## monoclinic HfO2 [P2_1/c], nearest-neighbor C_{O}–Nb_{Hf} pair, charge +2, spin 1/2, on the O site with 3 Hf at a mean 2.08 Å, about C1 symmetry, nucleus: O with 1 Nb at 1.99 Å and 2 Hf at 2.12 to 2.20 Å, 2.59 Å from the atom with the most spin
DFT-HSE06 results
¹⁷O isotropic hyperfine coupling constant: -13.0 MHz
axial component of the ¹⁷O hyperfine tensor, (A∥ − A_iso)/2: -10.1 MHz
quadrupolar coupling constant χ of oxygen-17: -1.97 MHz
quadrupolar asymmetry parameter ηQ: 0.49
Voronoi atomic spin population ρ: 0.065 electrons
s-orbital spin population in the atom's PAW sphere: 0.002 electrons